At the r2SCAN+U level, FeHf$_2$InO$_6$ [Ibca, no. 73] (remark: the magnetic order is undecided) shows a max. atomic moment of 3.43 μ_B, a saturation magnetization of 0.00 T, a spin polarization ratio at the Fermi energy (absolute value) of 0.00 % and an energy of the lowest non-ferromagnetic order relative to the ferromagnetic state of -2 meV per magnetic atom.
At the r2SCAN+U level, Li$_{2}$CuFeRh$_{4}$O$_{9}$ [P-6m2, hexagonal] (remark: the magnetic order is undecided) shows a max. atomic moment of 3.62 μ_B and a saturation magnetization of 0.00 T.
At the r²SCAN level, BaCr5Fe3 [P-3m1] (remark: the magnetic order is undecided) shows a max. atomic moment of 3.16 μ_B, a saturation magnetization of 0.32 T and a spin polarization ratio at the Fermi energy (absolute value) of 42 %.
At the HSE level, SrLa2Re4O12 [R3] (remark: the magnetic order is undecided) shows a max. atomic moment of 0.86 μ_B and a saturation magnetization of 0.00 T.
At the r²SCAN level, Ta3Ni2Ga [C2/m] (remark: the magnetic order is undecided) shows a max. atomic moment of 0.14 μ_B, a saturation magnetization of 0.01 T, a spin polarization ratio at the Fermi energy (absolute value) of 4 % and an energy of the lowest non-ferromagnetic order relative to the ferromagnetic state of 1 meV per magnetic atom.
According to r2SCAN+U, CrO$_3$V [R3c, no. 161] (remark: the magnetic order is undecided) has a max. atomic moment of 2.39 μ_B, a saturation magnetization of 0.00 T and an energy of the lowest non-ferromagnetic order relative to the ferromagnetic state of -28.6 meV per magnetic atom.
According to r²SCAN, Li$_6$SiTi [Cmcm, no. 63] has a max. atomic moment of 1.00 μ_B, a saturation magnetization of 0.00 T, a spin polarization ratio at the Fermi energy (absolute value) of 0.00 % and an energy of the lowest non-ferromagnetic order relative to the ferromagnetic state of -14 meV per magnetic atom.
At the r²SCAN level, Li$_5$Nb$_2$O$_8$ [P1, no. 1] (remark: the magnetic order is undecided) shows a max. atomic moment of 0.45 μ_B, a saturation magnetization of 0.07 T and an energy of the lowest non-ferromagnetic order relative to the ferromagnetic state of 0.0 meV per magnetic atom.